With PBE, we obtain for the (11-20) surface of PtCuAl3 [P3m1] (4.2 Å film) a density of states within about 0.2 eV of the Fermi level of 0.396 states/eV per atom.